DFT results

GGA-PBEsol run on Rb₂TeSe₂ [Cmc2₁, No. 36], (110) face, film 6.3 angstroms in thickness finished: calculated smallest valence-to-conduction band gap at the same k-point = 1.316 eV
r²SCAN run on Al2BP2As [P3m1], (11-20) surface, 5.5 Å film finished: average distance from each atom to its closest neighbor = 2.155 Å, extent of the slab's atomic coordinates along the surface normal = 4.280 Å, shortest interatomic distance d_min = 1.905 Å
vdW-DF-cx run on TiAgAl₃ [R3m, No. 160] finished: density of states N(E) averaged over approximately E_F ± 0.4 eV = 0.568 states/eV per atom
HSE run on BaSiSe₃ [C2/m, No. 12], (001) face, film 10.7 angstroms in thickness finished: calculated smallest valence-to-conduction band gap at the same k-point = 3.252 eV